Formula; Space group; Functional; Result
Rb2PbW3O12; R-3m; r2SCAN shifted to the HSE06 gap; "lowest photon energy with direct absorption coefficient α_dir ≥ 1 μm⁻¹ 3.92 eV; calculated optical absorption onset relative to E_g 0.10 eV; lowest photon energy with direct absorption coefficient α_dir ≥ 10 μm⁻¹ 4.00 eV; α_dir(589 nm) 0.00 per μm; maximum theoretical PV efficiency for a 0.5-micrometer-thick absorber (direct absorption only) 0.1 %"
clerite (MnSb2S4); -; r²SCAN; paramagnetic Curie temperature θ_p -97 K
MnCo3C; Pm-3m; r²SCAN; cell volume per atom 10.5 A^3/atom
Fe4Ni5Zn; Pmmm; r²SCAN; "Fe–Fe nearest-neighbor distance 2.46 angstrom; Fe–Ni nearest-neighbor distance 2.49 angstrom; Ni–Zn nearest-neighbor distance 2.52 angstrom"
KAg4F7; Cm; r2SCAN shifted to the HSE06 gap; "refractive index (589 nm, 39° from c) 1.92; refractive index at 589 nm in a direction 29° from the a axis 3.34; refractive index at 589 nm for light polarized along b 3.89"
Ba3GeO; Imma; r2SCAN+rVV10; cell volume per atom 30.4 A^3/atom
Cs3Ca2USe6; C2/m; HSE06; calculated lowest direct bandgap 2.43 eV
VTe2 (vanadium(IV) telluride); C2/m; r2SCAN+rVV10; "modulus of rigidity (G) 19.2 GPa; Young's modulus (Y) 48.9 GPa; Poisson's ratio 0.28; mass density 6.55 g/cm³; inverse volume compressibility 32.1 GPa; universal anisotropy 1.5"